formula, space group, case, functional, remark, result
"H-transfer step from adsorbed SiH3OH to the Mo(321) surface, SiH3OH* → SiH2OH* + H*", -, -, RPBE//rev-vdW-DF2, it probably has a faster way to split; the top lies below the separated reactants or products, activation barrier from the adsorbed reactant -0.01 eV; energy of the transition state relative to the gas-phase reactant -1.67 eV
AlClI2 adsorbed on the Al/Ir termination of IrAl(110), -, -, rev-vdW-DF2, this method missed its lab check on binding energies, harmonic free energy of adsorption at 10 Pa (200 °C) -1.85 eV; harmonic free energy of adsorption at 10 Pa (300 °C) -1.58 eV; harmonic free energy of adsorption at 10 Pa (400 °C) -1.31 eV
an isolated pair of neutral In and Ba atoms, -, "lowest electronic state found, spin-unrestricted", scalar-relativistic MP2, unlike r2SCAN's, net number of unpaired spins (0.6 Å apart) 3; net number of unpaired spins (0.9 Å apart) 3
Ti(CH3NCH2)* → Ti* + CH3NCH2* on the N/Ti-terminated (100) surface of TiN, -, -, harmonic transition-state theory on RPBE//rev-vdW-DF2, -, "log10 of the forward rate constant in s⁻¹ (200 °C) -8.1; log10 of the forward rate constant in s⁻¹ (300 °C) -4.5; log10 of the forward rate constant in s⁻¹ (400 °C) -1.9; log10 of the backward rate constant in s⁻¹ (300 °C, per site at unit coverages) 9.0"
gas-phase reaction Li(OEt) → Li(OH) + C2H4, -, -, ωB97M-V//PBE0-D3(BJ), not checked against measurements, activation enthalpy at 298 K (one step) 241.5 kJ/mol; Gibbs energy of activation at 298 K and 1 bar (one step) 239 kJ/mol; Gibbs energy of activation at 500 K and 1 bar (one step) 239 kJ/mol; Gibbs energy of activation at 700 K and 1 bar (one step) 238 kJ/mol
orthorhombic Si2N2O, Cmc21, "v_O defect, spin-polarized, total moment 0 μB at charge state 0 and 1 μB at charge state -1", HISS, such values missed their lab check, emission width at 0 K (hole capture at charge -1) 0.69 eV
"In-Ga-Zn oxide (amorphous, 2:1:2 metal atomic ratio)", -, "O atom (bonded to 2 In and 1 Zn at 2.15 to 2.16 Å), quenched structure 3, no defects", LAK on r2SCAN geometries, such values missed their lab check; a learned potential made the glass, quadrupole coupling C_Q of ¹⁷O 2.82 MHz
polar orthorhombic (Pca21) HfO2, -, "(001) orientation, -2% biaxial strain, uniform P reversal, polar ↔ spacer layer exchange", r2SCAN+rVV10, -, volume per cation site (at the transition state) 32.23 Å³; theoretical band gap (at the transition state) 5.17 eV
wurtzite ZnO, -, "Ni_Zn defect, charge state +1, 3 unpaired electrons, free-carrier scattering neglected, directionally averaged", HSE06 (partly with r2SCAN force constants) + T-matrix and Boltzmann transport, the same calculation in r2SCAN missed its lab check on dopants that give free carriers; the defect's scattering is probably a little low; leaves out scattering by the defect's spin or reorientation, lattice thermal conductivity at 300 K (1e17 defects/cm³) 54.1 W/(m K); lattice thermal conductivity at 300 K (1e18 defects/cm³) 54.1 W/(m K); lattice thermal conductivity at 300 K (1e19 defects/cm³) 53.6 W/(m K); lattice thermal conductivity at 300 K (1e20 defects/cm³) 49.7 W/(m K); lattice thermal conductivity at 300 K (1e21 defects/cm³) 33.0 W/(m K)
monoclinic HfZrO4, Pc, "v_O–v_Hf center, polar orthorhombic phase, Hf and Zr in alternate (001) planes, charge -3, spin 1/2, on the O site with 2 Hf and 1 Zr at a mean 2.11 Å, about C1 symmetry, nucleus: Hf with 7 O at 2.04 to 2.24 Å, 3.4 Å from the atom with the most spin", PBEsol on HSE06 geometries, -, net spin on the atom (in its Voronoi cell) 0.006 electrons
F-terminated Si(100)-(2×1) (one F per dimer atom), -, "O atom (in CO; bonded to C) of reacted CO (inserted into a surface Si-Si bond), 0.85 nm⁻² coverage", r2SCAN ΔSCF on r2SCAN+rVV10 geometries, not checked against measurements; other products may be lower, initial-state part of the O 1s shift (relative to O bonded to C in gaseous CO) -0.86 eV
non-crystalline InGaZnO4 formed by cooling at 270 kelvin per picosecond, -, "Ga atom (neighbours O at 1.89, 1.92, 1.95 and 2.01 Å; H at 1.67 Å; nearest metal Ga at 3.00 Å; 1.67 Å from the defect) at interstitial H (charge -1; as H on metal; nearest metals Ga at 1.7 Å, Zn at 1.8 Å, Zn at 2.6 Å, In at 3.0 Å and Ga at 3.1 Å)", r2SCAN, "not checked against measurements; a learned potential made the glass; usually not the lowest form at this charge; without the cell's charged background, about 0.2 eV higher per unit of positive charge; with the core hole its sign may differ", initial-state Ga 1s binding-energy shift (relative to its element's mean in the defect-free film) -0.01 eV; initial-state Ga 1s binding-energy shift (relative to the same atom without the defect) -0.22 eV
amorphous In-Ga oxide (In:Ga = 1:5), -, "Ga atom (neighbours O at 1.83, 1.84 and 1.89 Å; nearest metal Ga at 2.82 Å; 3.1 Å from the defect) with the most spin in its sphere at an O vacancy holding one H (charge 0; as H on metal; the missing O was bonded to 3 Ga; nearest metals Ga at 1.8 Å, Ga at 2.0 Å, Ga at 2.7 Å, Ga at 3.1 Å and Ga at 3.4 Å)", HSE06 on r2SCAN geometries, a learned potential made the glass; this form is never the stable one in HSE06, net s spin on the atom (in its PAW sphere) 0.146 electrons; net p spin on the atom (in its PAW sphere) 0.115 electrons; net d spin on the atom (in its PAW sphere) 0.009 electrons
alpha′-Ag3In, Pm-3m, -, r2SCAN+SOC, not checked against measurements, product ρλ of resistivity and mean free path (constant mean free path) 9.19 ×10⁻¹⁶ Ω m²
amorphous SiO2 with 4.1 OH per 100 Å² of surface, -, "bis(ethylcyclopentadienyl)ruthenium adsorbed on a full inhibitor layer of methanesulfonic acid (bound by MeSO3H + OH* → CH3SO3* + H2O; 3.4 per nm²), surface cell area 1.45 nm²", optB88-vdW//r2SCAN+rVV10, not checked against measurements; one patch of a glass that a learned potential made; the slab has a lower form, molecular adsorption energy (negative if bound) -1.00 eV
gas-phase electron-impact dissociative ionization e + Ta(NH2)4 → Ta(NH2)3⁺ + NH2 + 2e, -, -, B2GP-PLYP-D3(BJ)//ωB97X-D3(BJ), not checked against measurements, thermochemical threshold energy at 0 K 9.52 eV
Co monomer at a close-packed step on Cu(100), -, -, transition-state theory on RPBE with r2SCAN+rVV10's prefactor, "the same calculation in r2SCAN+rVV10 missed its lab check on barriers; the prefactor is assumed, and may be tenfold off", rate per path of descending the step by exchange (25 °C) 58000 s⁻¹; rate per path of descending the step by exchange (100 °C) 2.2e+06 s⁻¹; rate per path of descending the step by exchange (250 °C) 1.3e+08 s⁻¹; rate per path of descending the step by exchange (400 °C) 1.3e+09 s⁻¹
cubic Ta, Im-3m, "bound vacancy–chlorine pair, vacancy creation plus Cl insertion from a Cl2 gas reservoir, Cl–Ta coordination number 5", RPBE on rescaled r2SCAN geometries, not checked against measurements, solution energy (without zero-point energy) 1.90 eV; solution energy (with zero-point energy from r2SCAN) 1.92 eV
free-standing α-PbO2-type (Pbcn) SnO2(100) slab with 6 cation layers, -, "Miller indices referred to a 4.7 × 5.7 × 5.2 Å cell, clean surface", r2SCAN+rVV10, the same calculation in HSE06 missed its lab check; the k-mesh can miss a band edge, "ionisation energy (from the bulk band edge, mean of both faces) 8.93 eV"
gas-phase dissociative electron attachment e⁻ + GaCl2(dmp) → GaCl2⁻ + dmp, -, dmp: 3-dimethylaminopropyl, PBE0-D3(BJ)//ωB97X-D3(BJ), not checked against measurements, thermochemical threshold energy at 0 K 1.05 eV
trifluoroacetylacetone (enol) adsorbed on bare Rh(111), -, "not dissociated, surface concentration 1.01E14 cm-2", r2SCAN+rVV10, this method missed its lab check, adsorption energy (negative if bound) -2.27 eV
"NH adsorbate on dimerized Si0.5Ge0.5(100), 2×1 reconstruction, every dimer atom carrying exactly one H", -, "not dissociated, surface concentration 0.82E14 cm-2", RPBE-D3//r2SCAN+rVV10, "not checked against measurements; one random arrangement of the alloy; at best metastable, as a reacted form is lower in r2SCAN+rVV10; a bond of the surface opens", adsorption energy (negative if bound) -2.81 eV
Cr(CO)6 adsorbed on bare anatase TiO2(101), -, "coverage 0.86 per nm², intact", rev-vdW-DF2//r2SCAN+rVV10, not checked against measurements, adsorption energy (negative if bound) -0.60 eV
tetragonal (P42/nmc) HfO2 with Mn on 6.25% of the cation sites and compensating vacancies on 3.12% of the O sites, -, "stress-free, one quasi-random Hf30Mn2O62 cell", r2SCAN+rVV10, "the tetragonal cell is distorted, and is tetragonal only on average", density 10.158 g/cm³; effective polar phonon frequency 258 cm-1
gaseous Rh(NH3)⁺, -, "triplet, cation of: amminerhodium", PBE0-D3(BJ)//ωB97X-D3(BJ), "the singlet is spin-contaminated, so the true gap is probably about twice this", electronic energy of the singlet relative to the triplet 0.31 eV
B2 AuZn, Pm-3m, r2SCAN-relaxed structure, LAK + Boltzmann transport with a constant mean free path, the same calculation in r2SCAN missed its lab check; the lattice has imaginary phonons at 295 K in one or more functionals, apparent carrier density from the size of the mean Hall coefficient at 295 K 14.7 ×10²² cm⁻³; Hall mobility at 295 K per nm of mean free path 0.512 cm²/(V s)
NH3-assisted hydrolysis of the Si-F bond of Si(SiH3)3-F (cluster model of halogen-etched Si) in water, -, "3 additional explicit water molecules, 1 M etchant, associative mechanism", ωB97M-V/SMD//B3LYP-D4, this method missed its lab check, gas-phase electronic part of the Gibbs energy barrier at 25 °C 2.1 kJ/mol; continuum solvation part of the Gibbs energy barrier at 25 °C -40.3 kJ/mol; zero-point part of the Gibbs energy barrier at 25 °C 12.4 kJ/mol; thermal enthalpy part of the Gibbs energy barrier at 25 °C -3.3 kJ/mol; entropic (-TΔS) part of the Gibbs energy barrier at 25 °C 62.4 kJ/mol
amorphous Al2O3 with 7.2 OH per 100 Å² of surface, -, "reaction O-[C4H12NSi]* + HfCl4 → O-HfCl3* + [C4H12NSi]Cl at a full inhibitor layer of bis(dimethylamino)dimethylsilane (bound by SiMe2(NMe2)2 + H* → SiC4H12N* + C2H7N; 1.8 per nm²), surface cell area 1.11 nm²", rev-vdW-DF2//r2SCAN+rVV10, not checked against measurements; an unconfirmed saddle; one patch of a glass that a learned potential made; the slab has a lower form, transition-state energy (relative to the separated reactants) 0.88 eV; activation barrier (from the adsorbed state) 1.88 eV
all-amorphous HfO2-on-SiO2 stack, -, O atom (bonded to 4 Hf at 2.07 to 2.31 Å; 5.6 Å into the amorphous HfO2 from the interface) in a stack, r2SCAN ΔSCF on HSE06 geometries, atoms' shifts narrowly missed their lab check; one small model of the interface, core-level O 1s binding-energy shift (relative to the mean line inside the amorphous HfO2) -0.09 eV
β-Si3N4(10-10) with 4.5 surface NH2 and 4.5 surface NH species per square nanometre, -, "reaction N-H* + SiMe3(NMe2) → N-SiMe3* + HNMe2 (first ligand exchange), 1.32 nm² supercell", RPBE//r2SCAN+rVV10, not checked against measurements, "adsorption energy before reaction (negative if bound) 0.35 eV; reaction energy (from the separated reactants to the separated products) 0.45 eV; reaction energy (from the separated reactants to the separated products, at the best site found) 0.32 eV; reaction energy (from the separated reactants to the adsorbed products, before desorption) 0.72 eV; desorption energy of the gaseous product -0.27 eV"
"In-Ga-Zn oxide (amorphous, 1:1:4 metal atomic ratio)", -, "O atom (bonded to 2 In and 2 Zn; 2.78 Å from the defect) at an O vacancy holding one H (charge +1; as H on metal; the missing O was bonded to 1 In and 3 Zn; nearest metals Zn at 1.9 Å, Zn at 1.9 Å, Zn at 1.9 Å, In at 2.4 Å and Zn at 3.4 Å)", LAK on r2SCAN geometries, "such values missed their lab check; a learned potential made the glass; the sign means little, as η is near 1", quadrupole coupling C_Q of ¹⁷O -2.09 MHz
rutile-type TiO2 with 2 substitutional Sc on the Ti sublattice and 1 vacancy on the O sublattice per 8-formula-unit cell, -, "configuration: lowest energy found, film: (110) pseudomorphic on MoO2, space group: Cm, axes: ideal rutile with a ≤ b, single domain, 0 K, fixed strain", PBEsol, the same calculation in r2SCAN+rVV10 missed its lab check; for one orientation of the dopants; undoped rutile TiO2 comes out much too soft, lowest principal static permittivity 10.1; middle principal static permittivity 24.6; highest principal static permittivity 47.3